Formula; Method; Remark; Hopping rate per path in the second easiest direction at 25 °C [s⁻¹]; Hopping rate per path in the second easiest direction at 100 °C [s⁻¹]; Hopping rate per path in the second easiest direction at 250 °C [s⁻¹]; Hopping rate per path in the second easiest direction at 400 °C [s⁻¹]
one adsorbed In atom on an Al(110) substrate; transition-state theory on r²SCAN+rVV10; this method missed its lab check on barriers; 2.1; 520; 280000; 9.1e+06
one adsorbed Nb atom on an W(100) substrate; transition-state theory on r²SCAN+rVV10; "this method missed its lab check on barriers; the slab's magnetism may be an artefact"; 3.2e-25; 9.4e-18; 3.1e-09; 0.00016
a single Mg adatom on bare AlN(10-10); transition-state theory on HSE06//r²SCAN+rVV10 with r²SCAN+rVV10's prefactor; the same calculation in r2SCAN+rVV10 missed its lab check on barriers; 0.061; 55; 130000; 9.9e+06
Sn/NiSi(010) (single adatom, clean surface, Pnma setting with b shortest); transition-state theory on RPBE with r²SCAN+rVV10's prefactor; "the same calculation in r2SCAN+rVV10 missed its lab check on barriers; probably depends on the cell's size; the thin slab distorts; the surface is metastable, as it has a lower form"; 4.2; 980; 490000; 1.5e+07